Q: What does hybrid DFT (HSE06) give for MnSnGeO5 (C2/c)?
A: The calculated band gap is 3.23 eV.

Q: What does r²SCAN+rVV10 give for EuCdBi2 (I4/mmm)?
A: The Bader partial charge averaged over Eu sites is 1.28 e, the Bader partial charge averaged over Cd sites is 0.07 e and the Bader partial charge averaged over Bi sites is -0.68 e.